the gas-phase reaction ZnCl(dmae) → ZnCl + dmae, dmae: 2-dimethylaminoethoxo by PBE0-D3(BJ) => Zn-L bond length in the reactant (L = leaving ligand, bound through O) 1.821 angstrom, Zn-L bond length in the reactant (L = leaving ligand, bound through N) 2.155 angstrom, total Wiberg-Mayer bond order to the leaving ligand 0.53, q$_{Bader}$(leaving ligand) in the reactant -0.55 e, unrelaxed electronic dissociation energy 427 kJ/mol
germanium-I, substitutional O impurity, spin magnetic moments of 0 and 1 μB in charge states 0 and -1, respectively by hybrid DFT (HSE06) (remark: it has rearranged away from the named sites) => configuration coordinate displacement ΔQ for the 0/-1 transition 2.80 amu^½ Å, largest shift in atomic position between the relaxed 0 and -1 charge states 0.13 angstrom
the gas-phase protolysis IrF6 + HCl → IrClF5 + HF by transition-state theory with Eckart tunneling on ωB97M-V//ωB97X-D3(BJ) (remark: this method missed its lab check on rates; one step's saddle wasn't found in DFT; strong spin-orbit coupling is left out) => base-10 logarithm of the limiting high-pressure rate constant k$_∞$ in cm³ molecule⁻¹ s⁻¹ at 100 °C -25.3, base-10 logarithm of the limiting high-pressure rate constant k$_∞$ in cm³ molecule⁻¹ s⁻¹ at 200 °C -22.2, base-10 logarithm of the limiting high-pressure rate constant k$_∞$ in cm³ molecule⁻¹ s⁻¹ at 300 °C -20.3, base-10 logarithm of the limiting high-pressure rate constant k$_∞$ in cm³ molecule⁻¹ s⁻¹ at 400 °C -18.9
tantalum(III) nitride (space group P$\bar{6}$m2), random distribution of nitrogen vacancies, 12% of N sites, equivalent to 5.9 per 100 total lattice sites by r²SCAN on PBEsol geometries => approximate Ta share of the projected DOS at the Fermi level 93 %, approximate N share of the projected DOS at the Fermi level 7 %